DFT results

1. As2 B1 In3 N2 (No. 8): PET-MAD-S 1.6 (machine-learned potential) frequency of the lowest Γ-point optical mode (negative values denote imaginary frequencies) 68.41 cm⁻¹
2. MgPd3Pt2 (P-3m1): r2SCAN meta-GGA frequency of the lowest Γ-point optical mode (negative values denote imaginary frequencies) 79.36 cm⁻¹